Calculated properties

Experimentally, CdI2 (phase not stated) has a density of 5.64 g/cm³ and a cohesive energy of 126.4 kcal/mol (298 K). r2SCAN+rVV10 predicts that rhombohedral cadmium(II) iodide (R3m) has a density ρ of 5.65 g cm⁻³, a decomposition energy (negative if stable) of -80 meV atom⁻¹ and an E$_{coh}$ of 2.12 eV/atom. r2SCAN meta-GGA predicts that orthorhombic ZrNb$_{3}$ (Cmme) has a density ρ of 8.00 g cm⁻³, a decomposition energy (negative if stable) of 54 meV atom⁻¹, an E$_{coh}$ of 6.19 eV/atom and a total density of states (TDOS) at E$_{F}$ of 1.33 per eV per atom. r2SCAN meta-GGA predicts that Ca2CoRu3Si4 (P-4m2) has a density ρ of 5.61 g cm⁻³, a decomposition energy (negative if stable) of 19 meV atom⁻¹, an E$_{coh}$ of 5.35 eV/atom and a total density of states (TDOS) at E$_{F}$ of 0.51 per eV per atom. r2SCAN+rVV10 gives trigonal W$_{3}$OsC$_{3}$ (P3m1) a density ρ of 16.88 g cm⁻³, a decomposition energy (negative if stable) of 84 meV atom⁻¹, an E$_{coh}$ of 8.22 eV/atom and a total density of states (TDOS) at E$_{F}$ of 0.18 per eV per atom. r2SCAN meta-GGA predicts that rhombohedral Co$_{5}$S$_{6}$ (R$\bar{3}$) has a density ρ of 5.27 g cm⁻³, an E$_{coh}$ of 4.20 eV/atom and a total density of states (TDOS) at E$_{F}$ of 0.058 per eV per atom. r2SCAN meta-GGA predicts that tetragonal Co$_{2}$NbSi (I4/mmm) (no spin) has a density ρ of 8.08 g cm⁻³, an E$_{coh}$ of 5.38 eV/atom and a total density of states (TDOS) at E$_{F}$ of 1.376 per eV per atom. r2SCAN meta-GGA predicts that tetragonal V$_{4}$Ni$_{7}$Sb$_{4}$ (P$\bar{4}$2m) has a density ρ of 8.47 g cm⁻³, a decomposition energy (negative if stable) of 151 meV atom⁻¹, an E$_{coh}$ of 4.19 eV/atom and a total density of states (TDOS) at E$_{F}$ of 0.57 per eV per atom. r2SCAN meta-GGA gives orthorhombic Rb$_{4}$Cu$_{5}$O$_{10}$ (Fmmm) a density ρ of 4.18 g cm⁻³, a decomposition energy (negative if stable) of 46 meV atom⁻¹, an E$_{coh}$ of 3.67 eV/atom and a total density of states (TDOS) at E$_{F}$ of 0.44 per eV per atom. r2SCAN meta-GGA gives LiYbAs (Pnma) a density ρ of 7.10 g cm⁻³, a decomposition energy (negative if stable) of -44 meV atom⁻¹, an E$_{coh}$ of 3.36 eV/atom and a total density of states (TDOS) at E$_{F}$ of 0.19 per eV per atom. r2SCAN+rVV10 gives tetragonal Mn$_{5}$FeGa$_{2}$ (P$\bar{4}$m2) a density ρ of 7.57 g cm⁻³, an E$_{coh}$ of 3.70 eV/atom and a total density of states (TDOS) at E$_{F}$ of 0.466 per eV per atom. Measurements on ScP (Fm-3m) find a density of 3.365 g/cm³ (NaCl type, powder, x-ray density) and a cohesive energy of 1062 kJ/mol, or 5.503 eV per atom (heats of formation). DFT (PBE) predicts that rock-salt scandium monophosphide (Fm$\bar{3}$m) has a density ρ of 3.36 g cm⁻³, a decomposition energy (negative if stable) of -407 meV atom⁻¹, an E$_{coh}$ of 5.32 eV/atom and a total density of states (TDOS) at E$_{F}$ of 0.13 per eV per atom. When AuCl (I41/amd) is measured, the density is 7.57 g/cm³. r2SCAN+D4 gives tetragonal gold monochloride (I4$_{1}$/amd) a density ρ of 7.75 g cm⁻³ and a decomposition energy (negative if stable) of -5 meV atom⁻¹. r2SCAN meta-GGA predicts that rhombohedral Sc$_{2}$FeCo$_{3}$ (R$\bar{3}$m) has a density ρ of 6.42 g cm⁻³, a decomposition energy (negative if stable) of -7 meV atom⁻¹, an E$_{coh}$ of 4.76 eV/atom and a total density of states (TDOS) at E$_{F}$ of 0.65 per eV per atom. r2SCAN meta-GGA gives cubic InZrF$_{6}$ (Fm$\bar{3}$m) a density ρ of 3.29 g cm⁻³, a decomposition energy (negative if stable) of 169 meV atom⁻¹ and an E$_{coh}$ of 4.97 eV/atom. r2SCAN+D4 predicts that orthorhombic C$_{12}$N$_{8}$S$_{2}$ (Cmcm) has a density ρ of 1.65 g cm⁻³ and a decomposition energy (negative if stable) of 453 meV atom⁻¹. When AgSbS2 (miargyrite, C2/c) is measured, the density is 5.29 g/cm³ (calculated from X-ray cell). r2SCAN+rVV10 predicts that monoclinic silver antimony disulfide (C2/c) has a density ρ of 5.35 g cm⁻³ and an E$_{coh}$ of 3.28 eV/atom. r2SCAN meta-GGA gives CsSn (P42/nmc) (no spin) a density ρ of 4.23 g cm⁻³ and an E$_{coh}$ of 2.38 eV/atom. DFT (PBE) gives monoclinic La$_{4}$PdO$_{7}$ (C2/m) a density ρ of 6.80 g cm⁻³, a decomposition energy (negative if stable) of 24 meV atom⁻¹ and an E$_{coh}$ of 6.47 eV/atom. r2SCAN meta-GGA predicts that monoclinic aluminium orthoborate (C2/m) has a density ρ of 3.70 g cm⁻³, a decomposition energy (negative if stable) of 136 meV atom⁻¹ and an E$_{coh}$ of 6.48 eV/atom. r2SCAN+U gives NiAl(BO3)2 (P-1) a density ρ of 4.14 g cm⁻³. DFT (PBE) gives orthorhombic TaWB$_{2}$ (Pnma) a density ρ of 14.72 g cm⁻³, a decomposition energy (negative if stable) of -10 meV atom⁻¹, an E$_{coh}$ of 7.86 eV/atom and a total density of states (TDOS) at E$_{F}$ of 0.35 per eV per atom. r2SCAN meta-GGA predicts that PbMn3N (Pm-3m, No. 221) has a density ρ of 8.76 g cm⁻³, a decomposition energy (negative if stable) of 86 meV atom⁻¹, an E$_{coh}$ of 3.68 eV/atom and a total density of states (TDOS) at E$_{F}$ of 0.44 per eV per atom. r2SCAN+D4 gives orthorhombic nitryl chloride (P2$_{1}$2$_{1}$2$_{1}$) a density ρ of 1.86 g cm⁻³ and a decomposition energy (negative if stable) of 30 meV atom⁻¹. DFT (PBE) gives hexagonal ScTiGa (P6$_{3}$/mmc) a density ρ of 4.87 g cm⁻³, a decomposition energy (negative if stable) of 68 meV atom⁻¹, an E$_{coh}$ of 4.40 eV/atom and a total density of states (TDOS) at E$_{F}$ of 0.61 per eV per atom.